{"formula": "wurtzite AlN co-doped with Li (12.5% of cation sites) and P (12.5% of cation sites)", "case": "zero external stress, random alloy modelled by one Al36Li6P6N48 SQS", "xc": "HSE06", "remark": "not checked against measurements", "cell length a [Å]": 3.094, "lattice constant c [Å]": 4.939}
{"formula": "polar orthorhombic (Pca21) Hf0.5Zr0.5O2 with Gd on 12.5% of the cation sites, Ge on 6.25% of the cation sites and compensating vacancies on 3.12% of the O sites", "case": "stress-free, one quasi-random Hf13Zr13Gd4Ge2O62 cell", "xc": "LDA", "remark": "not checked against measurements", "cell length a [Å]": 5.185, "b [Å]": 5.058, "lattice constant c [Å]": 5.070}
{"formula": "AlN in the NaCl (B1) structure containing 66.7% gallium on the metal sites", "case": "zero external stress, random alloy modelled by one Ga32Al16N48 SQS", "xc": "r2SCAN", "cell length a [Å]": 4.162}
{"formula": "Mg-doped wurtzite ZnO with Mg on 50% of cation sites, confined to alternate (0001) planes", "case": "fully relaxed Zn24Mg24O48 supercell", "xc": "r²SCAN+rVV10", "remark": "not checked against measurements", "cell length a [Å]": 3.254, "lattice constant c [Å]": 5.109}
{"formula": "TiO2 (anatase)", "case": "(001) film coherently strained by +1% in plane, I41/amd, crystal frame of undistorted anatase with a ≤ b", "xc": "LDA", "remark": "not checked against measurements", "a-axis length [Å]": 3.780, "lattice constant b [Å]": 3.780, "lattice parameter c [Å]": 9.319, "cell volume per formula unit [Å³]": 33.29}
{"formula": "Pca2₁ ZrO2:N (3.12% anion-site substitution, 1.56% of O sites vacant for charge compensation)", "case": "(111) film under -2% biaxial epitaxial strain, Zr32O61N2 cell", "xc": "LDA", "remark": "not checked against measurements", "cell length a [Å]": 5.164, "b [Å]": 4.998, "lattice constant c [Å]": 5.020}
{"formula": "polar Pca2₁ ZrO2 with cation-site fractions of 3.12% Sc and 3.12% V", "case": "zero external stress, random alloy modelled by one Zr30ScVO64 SQS", "xc": "r²SCAN+rVV10", "remark": "not checked against measurements", "cell length a [Å]": 5.282, "b [Å]": 5.051, "lattice constant c [Å]": 5.078}
{"formula": "Lu-doped wurtzite Al0.67Sc0.33N with Lu on 12.5% of cation sites", "case": "zero external stress, random alloy modelled by one Al26Sc16Lu6N48 SQS", "xc": "LDA", "remark": "not checked against measurements", "cell length a [Å]": 3.346, "lattice constant c [Å]": 4.851}
{"formula": "polar orthorhombic (Pca21) ZrO2 with Ce on 6.25% of the cation sites", "case": "(001) film at -1% biaxial strain, one quasi-random Zr30Ce2O64 cell", "xc": "r2SCAN", "remark": "not checked against measurements", "cell length a [Å]": 5.252, "b [Å]": 5.047, "lattice constant c [Å]": 5.158}
{"formula": "fluorite-type Ga2Au", "expt.": "a = 6.06 Å (C1 (fluorite or antifluorite type))", "xc": "RPBE", "cell length a [Å]": 6.282}
{"formula": "rock salt Al0.75Sc0.25N with Ga on 8.33% of the cation sites", "case": "stress-free, one quasi-random Al32Sc12Ga4N48 cell", "xc": "PBEsol", "cell length a [Å]": 4.186}
{"formula": "B1 MgO with 12 substitutional Be on the Mg sublattice per 16-formula-unit supercell", "case": "lowest-energy configuration found, zero stress, space group I4132, pseudocubic axes with a ≤ b ≤ c", "xc": "PBEsol", "remark": "not checked against measurements; the rock-salt cell is probably only metastable; the structure is a saddle, not a minimum", "a-axis length [Å]": 3.790, "lattice constant b [Å]": 3.790, "lattice parameter c [Å]": 3.790, "cell volume per formula unit [Å³]": 13.61}